Computed values

Crystal	Symmetry	Case	Method	Remark	Result
an O vacancy with added N near the interface of orthorhombic Hf0.5Zr0.5O2(100) on amorphous Al2O3	-	0.0 Å into the amorphous Al2O3 from interface 1	r2SCAN	one site in one model; a metastable level in HSE06; the glass itself may hold the carrier; the same calculation in HSE06 missed its lab check	Fermi energy, from the orthorhombic Hf0.5Zr0.5O2 VBM, at which charge states +3 and +2 are equally stable 0.70 eV
low-cristobalite SiO2 (101) facet carrying trimethylsilyloxy groups at 2.4/nm² and OH at 2.4/nm²	-	C atom (in a molecule with no bond to the surface; bonded to 2 H, C and Si) of intact adsorbed (3-aminopropyl)triethoxysilane, coverage 0.61 × 10¹⁴ cm⁻²	r2SCAN+rVV10	one of several forms of this termination	d(C–H) 1.10 Å; C-C bond distance 1.53 Å; d(C–Si) 1.86 Å; z − z(top heavy atom of the adsorbate-free surface) 0.0 Å
outward H diffusion at the Si/Ti-terminated (131) facet of C54-TiSi2	-	axes a < b < c, 1.4 H atoms/nm², from its most stable site 2.15 to 4.3 Å deep to that up to 2.15 Å deep	RPBE on rescaled rev-vdW-DF2 geometries	not checked against measurements	overall activation barrier E_a (not ZPE-corrected) 0.36 eV
beta-gallium oxide	-	Be substituting for Ga next to Hf substituting for Ga, charge +1, spin 1/2, on the Ga site with 4 O at a mean 1.84 Å and the Ga site with 6 O at a mean 2.00 Å, about C1 symmetry, nucleus: Ga with 4 O at 1.83 to 1.88 Å, 3.35 Å from the atom with the most spin	HSE06	the isotropic part lacks core polarization	⁶⁹Ga isotropic hyperfine coupling -3.25 MHz; dipolar hyperfine coupling T(⁶⁹Ga) (A∥ = A_iso + 2T) 0.41 MHz
2H-phase MoS2 (P63/mmc) with 1% Br-for-S substitution (dopant concentration 3.7×10²⁰ cm⁻³)	-	bulk layered crystal, periodic neutral dopants, undoped r2SCAN+rVV10 lattice, site symmetry m, no SOC	LAK on r2SCAN+rVV10 geometries	not checked against measurements; another form is close in energy, and other methods may prefer it	impurity scattering potential for electrons (rms matrix element times cell volume) at q = 0.79 Å⁻¹ and 0.01 eV from the conduction band edge 61 eV Å³
zircon-type ZrSiO4	-	oxygen–silicon divacancy, charge -1, spin 1/2, about C1 symmetry, nucleus: Si with 4 O at 1.62 to 1.63 Å, 5.49 Å from the atom with the most spin	DD-PBE0 on HSE06 geometries	this charge is never the stable one; the isotropic part lacks core polarization	Fermi-contact hyperfine coupling a for silicon-29 -0.56 MHz; A_dip(²⁹Si) (A∥ = A_iso + 2A_dip) -0.18 MHz
Mg diffusion along the Σ9 (221)[1-10] symmetric tilt grain boundary in fcc Rh	-	-	RPBE	the same calculation in r2SCAN missed its lab check	energy difference between substitutional Mg and the most stable state of Mg there 0.00 eV; relative stability of the Mg_Rh–V_Rh pair (energy above the most stable Mg state there) 0.43 eV; excess energy of interstitial or interstitialcy Mg over the most favorable Mg state there 1.79 eV
amorphous In-Ga-Zn-O (In:Ga:Zn = 3:2:1)	-	In atom (bonded to 5 O; 3.74 Å from the defect) at an O vacancy (charge 0; the missing O was bonded to 3 In and 1 Ga; nearest metals In at 1.9 Å, In at 2.1 Å, In at 2.4 Å, Ga at 2.4 Å and Ga at 3.7 Å)	r2SCAN	not checked against measurements; a learned potential made the glass; it may ionize in a larger cell; with the core hole its sign may differ	initial-state In 1s core-level shift (CLS) from the mean In binding energy in the defect-free film -0.22 eV; initial-state indium 1s core-electron binding energy minus that of the same atom without the defect -0.10 eV
baddeleyite (zirconia)	-	diffusion of interstitial Ag, path: the lowest for long-range travel, charge +2	r2SCAN	a rival form or path lies close; the supercell may bias an open shell's anisotropy; not checked against measurements	biaxial strain sensitivity of the activation energy for migration, (001) plane, tension positive -41 meV/%; strain derivative of the migration barrier for uniaxial stress along [100] (tensile strain positive) -50 meV/%
zinc oxide	-	N substituting for O next to Si substituting for Zn, charge +1, Cs symmetry, local vibrational mode: the 3rd highest of 10, mainly a stretch of O-Si	RPBE at r2SCAN's lattice	its lab check passed, but had no case like this	harmonic wavenumber 761 cm⁻¹
hydrogen interstitial (H_i) in the vicinity of the monolayer WSe2/a-HfO2 interface	-	monolayer WSe2, 0.3 Å from interface 2, O CN = 1 at q = +1, Se CN = 1 at q = -1	HSE06+D3(BJ)	one site in one model; one charge is only metastable; includes a wider rearrangement of the stack; the defect moves or rebonds away from this site; its depth differs with its charge; this method missed its lab check	trap energy above the valence band of 1L WSe2, +1/0 transition 3.58 eV; E_C − ε(+1/0) for monolayer WSe2 -1.83 eV; thermodynamic transition level ε(+1/0) relative to the valence band maximum of amorphous HfO2 5.87 eV; separation between the amorphous HfO2 conduction-band edge and the +1/0 trap level, E_C − E_t -0.31 eV; trap energy above the valence band of 1L WSe2, +1/-1 transition 2.41 eV; E_C − ε(+1/-1) for monolayer WSe2 -0.66 eV
F-adsorbed InP(110) (θ = 20.4 F/nm², initially adsorbate-free surface)	-	removal of one surface atom as InF(g), simulation cell with a 1.47 nm² cross-section parallel to the surface	r2SCAN+rVV10	not checked against measurements; a rebuilt layer, which a real surface needn't reach; an upper bound	E_removal (easiest site found, any ligands from the surface) 4.29 eV
aqueous ligand exchange [Mo(H2O)6]³⁺ + C2O4²⁻ → [Mo(C2O4)(H2O)4]⁺ + 2 H2O	-	ligand, in any protonation state: oxalate	ωB97M-V/SMD//B3LYP-D4 with 12 explicit outer waters	this method missed its lab check; the method's mean absolute error on like measurements is 2.5 log units	decadic logarithm of the complexation constant at 25 °C 11.0; standard free energy of reaction (ΔG°_r, 25 °C) -62.6 kJ mol⁻¹
nickel monoaluminide	No. 221	Bi substituting for Al	optB86b-vdW on r2SCAN geometries	not checked against measurements	solution energy of Bi relative to bulk Bi and bulk Al 3.41 eV
cobalt monosilicide	No. 198	N atoms randomly occupying interstitial sites, 6.2 for every 100 sites of the host lattice, starting from ferromagnetic order	PBEsol	-	approximate Co share of the projected DOS at the Fermi level 92 %; approximate Si share of the projected DOS at the Fermi level 5 %; approximate N share of the projected DOS at the Fermi level 3 %
S adatom on bare RuAl(110)	-	-	transition-state theory on RPBE with rev-vdW-DF2's prefactor	the same calculation in r2SCAN+rVV10 missed its lab check on barriers	single-path hopping rate in the most favourable direction at 25 °C 13 s⁻¹; single-path hopping rate in the most favourable direction at 100 °C 2700 s⁻¹; single-path hopping rate in the most favourable direction at 250 °C 1.2e+06 s⁻¹; single-path hopping rate in the most favourable direction at 400 °C 3.3e+07 s⁻¹
gaseous LuOCl	-	name: chlorooxolutetium	G0W0@ωB97X-D3(BJ)//ωB97X-D3(BJ)	not checked against measurements	electron binding energy of occupied level 1, numbered downward from the highest with degenerate levels taken together 9.4 eV; electron binding energy of occupied level 2, numbered downward from the highest with degenerate levels taken together 9.8 eV; electron binding energy of occupied level 3, numbered downward from the highest with degenerate levels taken together 11.2 eV; electron binding energy of occupied level 4, numbered downward from the highest with degenerate levels taken together 11.9 eV; electron binding energy of occupied level 5, numbered downward from the highest with degenerate levels taken together 15.8 eV; electron binding energy of occupied level 6, numbered downward from the highest with degenerate levels taken together 16.0 eV
Zr in fcc Al at the Σ = 11 symmetric tilt boundary, GB plane (113), rotation axis [1-10]	-	areal solute density 1/0.93 nm⁻²	PBEsol	only its sign in r2SCAN was checked against measurements; may depend on the cell's size	free-surface minus interface segregation energy per solute atom (Rice-Wang, negative = embrittling), with the most stable site on either fracture surface 0.44 eV
reactant complex of the gas-phase abstraction Ru(MeCp)2 + H → Ru(cyclo[C(CH2)CHCHCHCH])(MeCp) + H2	-	multiplicity = 2	PBE0-D3(BJ)//ωB97X-D3(BJ)	not checked against measurements	ΔH(298 K) relative to separated reactants -0.2 kJ mol⁻¹
Ta substituting for Al at the Σ11 (113)[1-10] symmetric tilt grain boundary in L12 Al3Sc	-	most stable site, one solute atom per 1.11 nm²	r2SCAN	-	minimum Ta-Al distance from the solute 2.86 Å; minimum Ta-Sc distance from the solute 2.93 Å; net atomic charge of the Ta solute (Bader) -0.64 e; local magnetic moment of the Ta solute from Hirshfeld analysis 0.00 Bohr magnetons; Ta solute Voronoi volume 17.9 Å³
LaAlO3 glass	-	reaction Al-O + CH3OH → Al-OCH3 + H-O of one molecule with one Al-O bond, at a representative 1.72 Å Al–O bond, with the attacked Al coordinated by 4 O, and the leaving O by 1 Al and 2 La at 127° and 127° to that bond	r2SCAN+rVV10	this method missed its lab check on reaction energies; a learned potential made the glass; other bonds change too; the search is unsure in glasses with a metal; the molecule splits at another bond first; the attacked bond doesn't fully break	energy of reaction from the separated gas molecule and glass, negative when energetically favored 1.98 eV
Re/1T-ZrS2 monolayer (single adatom)	-	-	HSE06//r2SCAN+rVV10	the same calculation in r2SCAN+rVV10 missed its lab check on barriers	lowest hopping diffusion barrier 0.786 eV
Si–O bond cleavage in the titanium silicate cluster model SiF3–OTi(OH)3 by F⁻ in aqueous solution	-	3 extra explicit H2O, [etchant] = 1 M, associative pathway	LC-ωPBE-D3(BJ)/SMD//B3LYP-D4	this method missed its lab check; includes the metal's uptake of water; the metal may hold too few waters; forms with a further bridge, which can be much lower, were left out	Gibbs free energy of association of the separated reactants into the reactant complex at 25 °C 9.7 kJ mol⁻¹; free energy of the Si–F bond-forming transition state TS1 relative to the isolated reactants at 25 °C 25.9 kJ mol⁻¹; ΔG(INT1, adduct) at 25 °C relative to separated reactants -15.6 kJ mol⁻¹; Gibbs energy of the Si–O bond-forming transition state (TS2) at 25 °C measured from the reactants at infinite separation 13.5 kJ mol⁻¹; free energy of intermediate 2 (an adduct) with respect to the isolated reactants at 25 °C -13.2 kJ mol⁻¹; TS3 free energy referenced to the free reactants (H transfer, 25 °C) -7.2 kJ mol⁻¹
interstitial O near the interface of amorphous SiO2 on amorphous InGaZnO4	-	3.7 Å into the amorphous InGaZnO4 from interface 1, bonded to 1 O at charge +2, bonded to 2 Ga + 1 In at charge -2	HISS	one site in one model; includes a wider rearrangement of the stack; the defect moves or rebonds away from this site; its depth differs with its charge; the same calculation in HSE06 missed its lab check	spacing of the (q/q−1) and (q+1/q) charge transition levels, U_eff = ε(q/q−1) − ε(q+1/q), at q = 0 1.27 eV